Task: estimate the r²SCAN+U result for Li<sub>3</sub>CuFe<sub>2</sub>O<sub>6</sub> (lithium copper iron oxide) (space group C2/m).
Answer: theoretical VBM–CBM gap 0.85 eV

Q: What does HSE06 give for Ag<sub>2</sub>V<sub>2</sub>O<sub>7</sub> (silver vanadium oxide) (space group C2/c)?
A: The theoretical VBM–CBM gap is 1.94 eV.

Q: What does HSE06 give for K2SeBr2F4 (space group I4/mmm)?
A: The theoretical VBM–CBM gap is 2.61 eV.

Task: estimate the HSE06 result for Tl<sub>3</sub>Pm<sub>2</sub>AcTe<sub>6</sub> (thallium promethium actinium telluride) (space group C2/m) (remark: 4f levels left out).
Answer: theoretical VBM–CBM gap 1.19 eV

Q: What does HSE06 give for Ba<sub>2</sub>GaNbO<sub>6</sub> (barium gallium niobium oxide) (space group Fm-3m)?
A: The theoretical VBM–CBM gap is 4.81 eV.

Q: What does r²SCAN+U give for Rb<sub>2</sub>Cu<sub>2</sub>Si<sub>8</sub>O<sub>19</sub> (space group P2<sub>1</sub>/m)?
A: The theoretical VBM–CBM gap is 3.00 eV.

Task: estimate the HSE06 result for RbSbO2 (space group C2/c).
Answer: theoretical VBM–CBM gap 3.22 eV

Q: What does HSE06 give for BaV<sub>2</sub>O<sub>6</sub> (barium metavanadate) (space group P2<sub>1</sub>/c)?
A: The theoretical VBM–CBM gap is 3.62 eV.

Q: What does HSE06 give for the La-Ir-Pd-Sn compound LaIrPdSn<sub>2</sub> (space group P2<sub>1</sub>/m)?
A: The theoretical VBM–CBM gap is 0.00 eV.

Task: estimate the HSE06 result for C<sub>8</sub>H<sub>6</sub>O<sub>5</sub>Zn (space group Pca2<sub>1</sub>).
Answer: theoretical VBM–CBM gap 4.66 eV

Q: What does HSE06 give for CsZnBe<sub>3</sub>F<sub>9</sub> (cesium zinc beryllium fluoride) (space group P-6c2)?
A: The theoretical VBM–CBM gap is 8.92 eV.

Q: What does HSE06 give for Au<sub>2</sub>F<sub>5</sub> (gold fluoride) (space group P-1)?
A: The theoretical VBM–CBM gap is 1.64 eV.